Calculated properties

According to PBEsol+SOC, PuTl3 (Pm-3m) has a net magnetic moment μ of 0.00 μB per atom. According to r²SCAN, Co$_5$Si (P$\bar{6}$2m) has a net magnetic moment μ of 1.33 μB per atom. At the BEEF-vdW level, Cs2MnF5 (P4/mmm) (+1.5% biaxial strain in the (001) plane) (remark: not the ground state) shows a net magnetic moment μ of 0.50 μB per atom. At the LDA level, MgV$_2$S$_4$ (Fd$\bar{3}$m) (tetrahedral spin order) shows a net magnetic moment μ of 0.00 μB per atom.